Calculated properties

(110) face of tungsten with a half monolayer of atomic oxygen adsorbed in threefold hollow positions (2×1 periodicity), reaction Ru(EtCp)2 → Ru(EtCp)* + EtCp* (Ru(EtCp)2 = bis(ethylcyclopentadienyl)ruthenium), 1.13 nm² surface unit cell, gas-phase pressure of 10 Pa by transition-state theory on rev-vdW-DF2//r²SCAN+rVV10 (remark: this method missed its lab check on sticking probabilities; the saddle covers only part of the step; with estimated vibrations) => log10 of the net turnover frequency in s⁻¹ at 150 °C, neglecting competing reactions -6.1, log10 of the net turnover frequency in s⁻¹ at 250 °C, neglecting competing reactions -5.1, log10 of the net turnover frequency in s⁻¹ at 350 °C, neglecting competing reactions -4.4, log10 of the net turnover frequency in s⁻¹ at 450 °C, neglecting competing reactions -4.0
amorphous HfO2 with 6.7 F per nm², reaction Ru(dmbd)(CO)3 → Ru(dmbd)(CO)2* + CO (Ru(dmbd)(CO)3 = tricarbonyl(2,3-dimethylbutadiene)ruthenium), 1.19 nm² cell by HSE06-D3(BJ)//r²SCAN+rVV10 (remark: r2SCAN+rVV10 missed its lab check on barriers; one patch of a glass that a learned potential made; the slab has a lower form) => activation energy from the adsorbed state 1.37 eV, ΔE_TS (vs. separated reactants) 0.12 eV